DFT results

| Formula | Space group | Functional | Energy relative to the I-42d order [meV/atom] |
|---|---|---|---|
| CuGaS2 | Amm2, orthorhombic | WC | 92.67 |